DFT results

α-cristobalite SiO2(101) slab with 4.9 single Si–OH groups per square nanometer of surface, reaction O-Sn(tBu)(NMe2)2* + NH3 → O-Sn(tBu)(NH2)(NMe2)* + HNMe2 (co-reactant's ligand exchange; following O-H* + Sn(tBu)(NMe2)3 → O-Sn(tBu)(NMe2)2* + HNMe2; the grafted Sn is bonded to one O of the surface), simulation cell of area 1.63 nm²; r2SCAN+rVV10 (remark: not checked against measurements); reactant adsorption energy (negative if bound): -0.67 eV; reaction energy with reactants and products at infinite separation: -0.04 eV; E(adsorbed products before desorption) − E(separated reactants): -0.46 eV; energy cost of releasing the product molecule from the surface into the gas phase: 0.42 eV
Ge(111), with one F on each top Ge atom, etch step (*Ge)3GeF + MeOH(g) → (*Ge)3Ge(OCH3) + HF(g) (MeOH replacing F), 1.25 nm² cell; ωB97M-V//r2SCAN+rVV10 (remark: not checked against measurements); adsorption energy before reaction (negative if bound): -0.70 eV; ΔE (separated reactants → separated products): -0.07 eV; energy of reaction from the isolated reactants to the adsorbed products, without desorption: -0.54 eV; reaction energy of the product desorption step: 0.47 eV
amorphous Si3N4 surface terminated with 4.3 NH2 and 4.3 NH per nm², etch step (*N)2(*NH)Si(NH2) + H2O(g) → (*N)2(*NH)Si(OH) + NH3(g) (H2O replacing NH2), initial d(Si-N) = 1.71, 1.71, 1.81, 1.85 Å at the reacting Si, 1.71 Å bond broken, cell area 1.16 nm²; rev-vdW-DF2//r2SCAN+rVV10 (remark: not checked against measurements; one patch of a glass that a learned potential made; one site of one small amorphous model; the surface is metastable, as it has a lower form); reactant adsorption energy (negative if bound): -0.67 eV